{"compound": "ordered CdSiSb0.5As1.5", "space_group": "#5", "method": "HSE06 with spin-orbit coupling", "difference between the minimum direct gap and the fundamental gap (HSE06+SOC) [eV]": 0.00}